Formula & Space group & System & Method & Average volume per atom [A^3/atom] \\
\hline
BaInGa3 & I-4m2 & - & DFT-r2SCAN & 24.2 \\
In$_{4}$Al$_{3}$N$_{6}$As & R3m & - & PET-OMAD-S (machine-learned potential) & 14.8 \\
V$_{5}$Zn & Cmmm & - & PET-OMAD-S (machine-learned potential) & 13.0 \\
B$_{2}$NAs & P-4m2 & - & DFT-r2SCAN & 9.6 \\
HfZrPtS$_{6}$ & Cm & - & r2SCAN+rVV10 & 21.4 \\
Hf3STe4Se & P1 & - & rVV10 & 29.6 \\
scandium niobate (ScNbO$_{4}$) & Cmc2$_{1}$ & - & HSEsol & 12.3 \\
ScTi & P-3m1 & (2,2) superlattice & DFT (LDA) & 19.0 \\
NaLi2Ta3O6 & Cm & - & DFT-HSE06 & 10.1 \\
Zr$_{3}$Ag$_{3}$Cu$_{2}$ & P-62m & - & DFT-HSE06 & 18.4 \\
CaMgAgAuZn & C222$_{1}$ & - & r2SCAN+SOC & 21.0 \\
CsLiPtF$_{6}$ & P312 & - & DFT-PBEsol & 17.8 \\